Task: estimate the PET-OMat-S (machine-learned potential) result for Al3As2Sb (space group P63mc).
Answer: lowest optical phonon at the zone centre (negative if imaginary) 35.30 cm⁻¹, mean lattice thermal conductivity at 300 K 26.67 W/(m K), lattice thermal conductivity across the c axis at 300 K 31.45 W/(m K), lattice thermal conductivity along the c axis at 300 K 17.12 W/(m K) and mean lattice thermal conductivity at 300 K with a single isotope of each element 26.96 W/(m K)

Task: estimate the DFT (PBEsol) result for Ni3Sn (space group P63/mmc).
Answer: density of states within about 0.4 eV of the Fermi level 0.815 states/eV per atom

Task: estimate the HSE12s result for Hf2CuSn (space group P4/mmm).
Answer: lowest optical phonon at the zone centre (negative if imaginary) 97.45 cm⁻¹

Q: What does vdW-DF-cx give for YHBrI (space group P63mc) (at p = 2 GPa)?
A: The volume is 22.3 Å³ per atom.

Task: estimate the DFT (r2SCAN) result for ScNb2Zn (space group P4/mmm) (remark: without LO-TO splitting).
Answer: highest zone-center phonon frequency 251 cm⁻¹

Q: What does DFT (r2SCAN) give for SrIn2Se4 (space group I422)?
A: The volume is 29.7 Å³ per atom.

Q: What does r2SCAN+D3(BJ) give for W3MoS2Se6 (space group P3m1) (biaxial ε∥ = +1.5%, (0001) plane)?
A: The strain normal to the (0001) plane is -0.601 %.

Q: What does DFT (PBEsol) give for KBeSb (space group P63/mmc)?
A: The elastic constant C13 is 8.18 GPa, the elastic constant C33 is 46.38 GPa, the elastic constant C44 is 15.41 GPa, the Poisson's ratio (Hill average) is 0.203, the longitudinal speed of sound in a polycrystal is 4.394 km/s and the transverse speed of sound in a polycrystal is 2.683 km/s.

Q: What does SCAN give for ordered AlAs0.6Sb0.4 (space group Imm2) (biaxial ε∥ = +2%, (001) plane)?
A: The volume is 25.8 Å³ per atom.

Task: estimate the DFT (PBEsol) result for TiAgAl2 (space group P4/mmm) (remark: without LO-TO splitting).
Answer: highest zone-center phonon frequency 293 cm⁻¹

Q: What does r2SCAN+D3(BJ)-ATM give for Li2SiTe3 (space group Cc)?
A: The hole mass (harmonic mean over directions) is 0.514 m_e.

Task: estimate the DFT (PBEsol) result for GdScCu2O2Te2 (space group P4mm).
Answer: net magnetic moment 0.88 μB per atom